[r2SCAN] Sr7Zr(BO3)6 (No. 148): a-axis thermal pressure coefficient at 300 K = 1.5 MPa/K, ∂Pb/∂T at constant strain at 300 K = 1.5 MPa/K, temperature derivative of thermal pressure in the c direction at 300 K = 0.08 MPa/K
[r2SCAN] white tin (Sn): a-axis thermal pressure coefficient at 300 K = 2.9 MPa/K, ∂Pb/∂T at constant strain at 300 K = 2.9 MPa/K, temperature derivative of thermal pressure in the c direction at 300 K = 4.3 MPa/K
[r2SCAN] Zr3AlN (No. 63): a-axis thermal pressure coefficient at 300 K = 2.7 MPa/K, ∂Pb/∂T at constant strain at 300 K = 3.1 MPa/K, temperature derivative of thermal pressure in the c direction at 300 K = 2.8 MPa/K
[r2SCAN+rVV10] AgAlTe2 (I-42d): a-axis thermal pressure coefficient at 300 K = 1.1 MPa/K, ∂Pb/∂T at constant strain at 300 K = 1.1 MPa/K, temperature derivative of thermal pressure in the c direction at 300 K = 0.82 MPa/K
[r2SCAN] SrCu2O3 (No. 65): a-axis thermal pressure coefficient at 300 K = 3.5 MPa/K, ∂Pb/∂T at constant strain at 300 K = 2.9 MPa/K, temperature derivative of thermal pressure in the c direction at 300 K = 2.9 MPa/K
[r2SCAN] Ag2GeS3 (Cmc21): a-axis thermal pressure coefficient at 300 K = 1.2 MPa/K, ∂Pb/∂T at constant strain at 300 K = 1.8 MPa/K, temperature derivative of thermal pressure in the c direction at 300 K = 0.51 MPa/K
[r2SCAN] LaSi3N5 (P212121): a-axis thermal pressure coefficient at 300 K = 2.5 MPa/K, ∂Pb/∂T at constant strain at 300 K = 1.6 MPa/K, temperature derivative of thermal pressure in the c direction at 300 K = 2.1 MPa/K
[r2SCAN] BaRh2B2 (No. 139): a-axis thermal pressure coefficient at 300 K = 2.5 MPa/K, ∂Pb/∂T at constant strain at 300 K = 2.5 MPa/K, temperature derivative of thermal pressure in the c direction at 300 K = 2.3 MPa/K
[r2SCAN] Ta6Zn7 (No. 166): a-axis thermal pressure coefficient at 300 K = 4.4 MPa/K, ∂Pb/∂T at constant strain at 300 K = 4.4 MPa/K, temperature derivative of thermal pressure in the c direction at 300 K = 5.1 MPa/K
[r2SCAN] perovskite BiInO3 (No. 33): a-axis thermal pressure coefficient at 300 K = 3.0 MPa/K, ∂Pb/∂T at constant strain at 300 K = 3.8 MPa/K, temperature derivative of thermal pressure in the c direction at 300 K = 2.4 MPa/K
[r2SCAN] LaGeBO5 stillwellite (No. 144): a-axis thermal pressure coefficient at 300 K = 1.4 MPa/K, ∂Pb/∂T at constant strain at 300 K = 1.4 MPa/K, temperature derivative of thermal pressure in the c direction at 300 K = 2.9 MPa/K
[r2SCAN] BaAg2Sn2 (No. 139): a-axis thermal pressure coefficient at 300 K = 2.9 MPa/K, ∂Pb/∂T at constant strain at 300 K = 2.9 MPa/K, temperature derivative of thermal pressure in the c direction at 300 K = 2.3 MPa/K